Simulation summary

Task: estimate the HSE06 + spin-orbit coupling result for n-type conduction in ordered Ga0.2Al0.8Sb (Imm2).
Answer: thermoelectric power (TEP) at 300 K with doping of 1e+18 per cubic centimetre -465 uV/K, thermoelectric power (TEP) at 300 K with doping of 1e+19 per cubic centimetre -278 uV/K, thermoelectric power (TEP) at 300 K with doping of 1e+20 per cubic centimetre -127 uV/K and thermoelectric power (TEP) at 300 K with doping of 1e+21 per cubic centimetre -49 uV/K

Task: estimate the HSE06 + spin-orbit coupling result for hole carriers in SrAl2Se4 (Cccm).
Answer: thermoelectric power (TEP) at 300 K with doping of 1e+18 per cubic centimetre 615 uV/K, thermoelectric power (TEP) at 300 K with doping of 1e+19 per cubic centimetre 417 uV/K, thermoelectric power (TEP) at 300 K with doping of 1e+20 per cubic centimetre 225 uV/K and thermoelectric power (TEP) at 300 K with doping of 1e+21 per cubic centimetre 64 uV/K

Task: estimate the r²SCAN + spin-orbit coupling result for hole carriers in MgAgAs-type TiPtGe (remark: The undoped crystal's own electrons and holes change the coefficient by 10 μV/K or more up to 10¹⁹ per cm³ at 900 K, and the second set's often at heavier doping and lower temperature too. Those values hang on the gap, and on giving electrons and holes the same relaxation time).
Answer: thermoelectric power (TEP) at 300 K with doping of 1e+18 per cubic centimetre 585 uV/K, thermoelectric power (TEP) at 300 K with doping of 1e+19 per cubic centimetre 388 uV/K, thermoelectric power (TEP) at 300 K with doping of 1e+20 per cubic centimetre 199 uV/K and thermoelectric power (TEP) at 300 K with doping of 1e+21 per cubic centimetre 65 uV/K

Task: estimate the r²SCAN + spin-orbit coupling result for n-type conduction in double perovskite NaCa2IO6.
Answer: thermoelectric power (TEP) at 300 K with doping of 1e+18 per cubic centimetre -451 uV/K, thermoelectric power (TEP) at 300 K with doping of 1e+19 per cubic centimetre -257 uV/K, thermoelectric power (TEP) at 300 K with doping of 1e+20 per cubic centimetre -96 uV/K and thermoelectric power (TEP) at 300 K with doping of 1e+21 per cubic centimetre -23 uV/K

Task: estimate the r²SCAN + spin-orbit coupling result for n-type conduction in anti-CdCl2-type cesium oxide.
Answer: thermoelectric power (TEP) at 300 K with doping of 1e+18 per cubic centimetre -369 uV/K, thermoelectric power (TEP) at 300 K with doping of 1e+19 per cubic centimetre -182 uV/K and thermoelectric power (TEP) at 300 K with doping of 1e+20 per cubic centimetre -54 uV/K

Task: estimate the r²SCAN + spin-orbit coupling result for hole carriers in LaMg2TaN4 (Pmn21).
Answer: thermoelectric power (TEP) at 300 K with doping of 1e+18 per cubic centimetre 638 uV/K, thermoelectric power (TEP) at 300 K with doping of 1e+19 per cubic centimetre 440 uV/K, thermoelectric power (TEP) at 300 K with doping of 1e+20 per cubic centimetre 247 uV/K and thermoelectric power (TEP) at 300 K with doping of 1e+21 per cubic centimetre 88 uV/K

Q: What does HSE06 + spin-orbit coupling give for electrons in famatinite Cu3SbS4 (I-42m)?
A: The thermoelectric power (TEP) at 300 K with doping of 1e+18 per cubic centimetre is -420 uV/K, the thermoelectric power (TEP) at 300 K with doping of 1e+19 per cubic centimetre is -236 uV/K, the thermoelectric power (TEP) at 300 K with doping of 1e+20 per cubic centimetre is -94 uV/K and the thermoelectric power (TEP) at 300 K with doping of 1e+21 per cubic centimetre is -27 uV/K.

Task: estimate the r²SCAN + spin-orbit coupling result for n-type conduction in VFe4AlSi2 (R-3m) (remark: The undoped crystal's own electrons and holes change the coefficient by 10 μV/K or more up to 10¹⁹ per cm³ at 600 K and up to 10²⁰ at 900 K, and the second set's often at heavier doping and lower temperature too. Those values, of which some even have their sign reversed, hang on the gap, and on giving electrons and holes the same relaxation time).
Answer: thermoelectric power (TEP) at 300 K with doping of 1e+18 per cubic centimetre -818 uV/K, thermoelectric power (TEP) at 300 K with doping of 1e+19 per cubic centimetre -620 uV/K, thermoelectric power (TEP) at 300 K with doping of 1e+20 per cubic centimetre -422 uV/K and thermoelectric power (TEP) at 300 K with doping of 1e+21 per cubic centimetre -231 uV/K

Q: What does r²SCAN + spin-orbit coupling give for n-type conduction in LiSrSb (Pnma) (remark: The undoped crystal's own electrons and holes change the coefficient by 10 μV/K or more up to 10¹⁸ per cm³ at 900 K, and the second set's often at heavier doping and lower temperature too. Those values hang on the gap, and on giving electrons and holes the same relaxation time. r2SCAN usually makes a gap too narrow. HSE06 gives these bands a gap of 1.01 eV)?
A: The thermoelectric power (TEP) at 300 K with doping of 1e+18 per cubic centimetre is -438 uV/K, the thermoelectric power (TEP) at 300 K with doping of 1e+19 per cubic centimetre is -247 uV/K, the thermoelectric power (TEP) at 300 K with doping of 1e+20 per cubic centimetre is -112 uV/K and the thermoelectric power (TEP) at 300 K with doping of 1e+21 per cubic centimetre is -40 uV/K.

Task: estimate the HSE06 + spin-orbit coupling result for n-type conduction in Pb2VO2F5 (P-1).
Answer: thermoelectric power (TEP) at 300 K with doping of 1e+18 per cubic centimetre -682 uV/K, thermoelectric power (TEP) at 300 K with doping of 1e+19 per cubic centimetre -484 uV/K, thermoelectric power (TEP) at 300 K with doping of 1e+20 per cubic centimetre -287 uV/K and thermoelectric power (TEP) at 300 K with doping of 1e+21 per cubic centimetre -102 uV/K

Q: What does HSE06 + spin-orbit coupling give for n-type conduction in aluminum monoselenide (P63/mmc)?
A: The thermoelectric power (TEP) at 300 K with doping of 1e+18 per cubic centimetre is -510 uV/K, the thermoelectric power (TEP) at 300 K with doping of 1e+19 per cubic centimetre is -313 uV/K, the thermoelectric power (TEP) at 300 K with doping of 1e+20 per cubic centimetre is -138 uV/K and the thermoelectric power (TEP) at 300 K with doping of 1e+21 per cubic centimetre is -38 uV/K.

Task: estimate the r²SCAN + spin-orbit coupling result for hole carriers in BaZnOSe (Cmcm).
Answer: thermoelectric power (TEP) at 300 K with doping of 1e+18 per cubic centimetre 469 uV/K, thermoelectric power (TEP) at 300 K with doping of 1e+19 per cubic centimetre 275 uV/K, thermoelectric power (TEP) at 300 K with doping of 1e+20 per cubic centimetre 112 uV/K and thermoelectric power (TEP) at 300 K with doping of 1e+21 per cubic centimetre 31 uV/K

Task: estimate the r²SCAN + spin-orbit coupling result for hole carriers in Sr3In4Pb (Cmcm) (remark: The undoped crystal's own electrons and holes change the coefficient by 10 μV/K or more up to 10²⁰ per cm³ at 300 K, up to 10²¹ at 600 K and up to 10²¹ at 900 K, and the second set's often at heavier doping and lower temperature too. Those values hang on the overlap, and on giving electrons and holes the same relaxation time. r2SCAN can close a real gap. HSE06 gives these bands no gap).
Answer: thermoelectric power (TEP) at 300 K with doping of 1e+18 per cubic centimetre 2 uV/K, thermoelectric power (TEP) at 300 K with doping of 1e+19 per cubic centimetre 2 uV/K, thermoelectric power (TEP) at 300 K with doping of 1e+20 per cubic centimetre 3 uV/K and thermoelectric power (TEP) at 300 K with doping of 1e+21 per cubic centimetre 12 uV/K

Task: estimate the HSE06 + spin-orbit coupling result for n-type conduction in SiSeS (P21/c).
Answer: thermoelectric power (TEP) at 300 K with doping of 1e+18 per cubic centimetre -623 uV/K, thermoelectric power (TEP) at 300 K with doping of 1e+19 per cubic centimetre -426 uV/K, thermoelectric power (TEP) at 300 K with doping of 1e+20 per cubic centimetre -233 uV/K and thermoelectric power (TEP) at 300 K with doping of 1e+21 per cubic centimetre -71 uV/K

Task: estimate the HSE06 + spin-orbit coupling result for hole carriers in ordered Hg0.5Cd0.5S (R3m).
Answer: thermoelectric power (TEP) at 300 K with doping of 1e+18 per cubic centimetre 558 uV/K, thermoelectric power (TEP) at 300 K with doping of 1e+19 per cubic centimetre 362 uV/K, thermoelectric power (TEP) at 300 K with doping of 1e+20 per cubic centimetre 181 uV/K and thermoelectric power (TEP) at 300 K with doping of 1e+21 per cubic centimetre 58 uV/K

Task: estimate the HSE06 + spin-orbit coupling result for n-type conduction in Ba3Al2P4 (C2/c).
Answer: thermoelectric power (TEP) at 300 K with doping of 1e+18 per cubic centimetre -551 uV/K, thermoelectric power (TEP) at 300 K with doping of 1e+19 per cubic centimetre -354 uV/K, thermoelectric power (TEP) at 300 K with doping of 1e+20 per cubic centimetre -170 uV/K and thermoelectric power (TEP) at 300 K with doping of 1e+21 per cubic centimetre -53 uV/K